Within r²SCAN ΔSCF, an In atom (neighbours O at 2.15, 2.18, 2.18, 2.26 and 2.30 Å; H at 1.89 Å; nearest metal Ga at 3.02 Å; 1.89 Å from the defect) at interstitial H (charge -1; as H on metal; nearest metals In at 1.9 Å, In at 1.9 Å, Ga at 2.8 Å, Ga at 2.8 Å and Zn at 3.2 Å) in InGaZnO₄ in the amorphous phase (remark: not checked against measurements; a learned potential made the glass; usually not the lowest form at this charge; includes a lasting rearrangement of the glass; without the cell's charged background, about 0.2 eV higher per unit of positive charge) is found to have an In 3d core-level shift (CLS) from the mean In binding energy in the pristine film of 0.07 eV.